First-principles data

r²SCAN gives tetragonal K2BaBr6 in P4/mmm (without spin polarization) a density of 3.21 g/cm³ and a cohesive energy of 2.93 eV/atom.
r²SCAN gives rhombohedral KScS2 in R-3m a density of 2.67 g/cm³, an energy above competing phases of -87 meV/atom and a cohesive energy of 4.73 eV/atom.
r2SCAN+rVV10 gives ZnGaSbTe in Pmn21 a density of 5.63 g/cm³, an energy above competing phases of 24 meV/atom and a cohesive energy of 2.85 eV/atom.
r²SCAN gives CaPt2 in P63/mmc a density of 12.71 g/cm³, an energy above competing phases of 62 meV/atom, a cohesive energy of 5.44 eV/atom and a states at Fermi level of 0.46 per eV per atom.
GGA-PBE gives orthorhombic Ti3Pt5 in Ibam a density of 14.83 g/cm³, an energy above competing phases of -33 meV/atom, a cohesive energy of 6.39 eV/atom and a states at Fermi level of 0.62 per eV per atom.
r2SCAN+rVV10 gives orthorhombic Li4Cu2S3 in Cmcm a density of 2.89 g/cm³, an energy above competing phases of 29 meV/atom and a cohesive energy of 3.72 eV/atom.
r2SCAN+U gives Rb3Co2O5 in Ama2 a density of 3.80 g/cm³ and an energy above competing phases of 32 meV/atom.
GGA-PBE predicts that cubic Li2BeH4 in Fd-3m has a density of 0.86 g/cm³, an energy above competing phases of 80 meV/atom and a cohesive energy of 2.52 eV/atom.
r2SCAN+rVV10 predicts that tetragonal Ag4(AsO4)Cl in I-4 has a density of 6.20 g/cm³, an energy above competing phases of 31 meV/atom and a cohesive energy of 3.56 eV/atom.
GGA-PBE predicts that monoclinic Cs4AuTlSn3 in Cc has a density of 5.23 g/cm³, an energy above competing phases of -12 meV/atom and a cohesive energy of 2.25 eV/atom.
r²SCAN predicts that Ti2N2ICl in Pmm2 has a density of 4.08 g/cm³, an energy above competing phases of 14 meV/atom and a states at Fermi level of 0.024 per eV per atom.
r2SCAN+D3 predicts that rhombohedral Cd4GaSbTe4 in R3m has a density of 5.74 g/cm³ and an energy above competing phases of 28 meV/atom.
r²SCAN predicts that fcc Hg in Fm-3m has a density of 12.10 g/cm³, a cohesive energy of 0.45 eV/atom and a states at Fermi level of 0.31 per eV per atom. Measurements on Hg (rhombohedral A10, R-3m) find a density of 14.193 g/cm³ (234 K). Measurements on Hg (solid, R-3m) find a cohesive energy of 0.694 eV per atom (sublimation energy).
r²SCAN gives orthorhombic Ba2TaMoO6 in Pmma a density of 7.82 g/cm³, an energy above competing phases of 22 meV/atom and a cohesive energy of 6.43 eV/atom.
r2SCAN+rVV10 gives monoclinic GdPtCu2Zn2 in Cm a density of 10.83 g/cm³, an energy above competing phases of 59 meV/atom, a cohesive energy of 4.15 eV/atom and a states at Fermi level of 0.41 per eV per atom.
r2SCAN+U predicts that orthorhombic K2NaTiF6 in Immm has a density of 2.99 g/cm³ and an energy above competing phases of -26 meV/atom.
r²SCAN gives triclinic La2CrTcO8 in P-1 a density of 5.86 g/cm³, an energy above competing phases of 159 meV/atom and a cohesive energy of 5.91 eV/atom.
r²SCAN gives CaLa2Os in Pnma a density of 6.87 g/cm³, an energy above competing phases of 56 meV/atom, a cohesive energy of 4.60 eV/atom and a states at Fermi level of 0.80 per eV per atom.
r²SCAN gives D03 Fe3Ga a density of 8.10 g/cm³, an energy above competing phases of 65 meV/atom, a cohesive energy of 4.27 eV/atom and a states at Fermi level of 1.19 per eV per atom.
vdW-DF-cx gives Pb4S3I2 in R-3m a density of 7.11 g/cm³. As measured, Pb4S3I2 (orthorhombic, Pnma) has a density of 7.564 g/cm³ (calculated from X-ray cell; high-pressure phase, quenched).
r²SCAN gives orthorhombic Cs2MgH4 in Pnma a density of 3.00 g/cm³, an energy above competing phases of 6 meV/atom and a cohesive energy of 2.10 eV/atom.
GGA-PBE gives BaYb2F8 in C2/m a density of 6.76 g/cm³, an energy above competing phases of -17 meV/atom and a cohesive energy of 5.04 eV/atom. Experimentally, BaYb2F8 (C2/m) has a density of 6.99 g/cm³ (single crystal).
r²SCAN predicts that orthorhombic Sr2PbO4 in Pbam has a density of 6.75 g/cm³, an energy above competing phases of -41 meV/atom and a cohesive energy of 4.81 eV/atom.
r²SCAN predicts that orthorhombic LuRuO4 in Pca21 has a density of 8.11 g/cm³, an energy above competing phases of 62 meV/atom and a cohesive energy of 5.88 eV/atom.